When bis(ethylcyclopentadienyl)ruthenium adsorbed on a full inhibitor layer of hexafluoroacetylacetone (enol) (bound by Hhfac + NH2* → C5HO2F6* + NH3; 1.7 per nm²) on amorphous Si3N4 with 4.3 NH2 and 4.3 NH per nm² (1.16 nm² cell) is calculated with optB88-vdW//r2SCAN+rVV10 (remark: not checked against measurements; one patch of a glass that a learned potential made; the slab has a lower form), the molecular E_ads, negative for exothermic adsorption is -0.90 eV. We ran rev-vdW-DF2//r2SCAN+rVV10 on Si2H6 adsorbed on SiOCH model surface of methylated a-SiO2 (2.8 Si-CH3/nm², 1.4 OH/nm²) (slab cell with a surface area of 1.45 nm²) (remark: not checked against measurements; one patch of a glass that a learned potential made; the slab may have a lower form) and found that its molecular E_ads, negative for exothermic adsorption is -0.42 eV.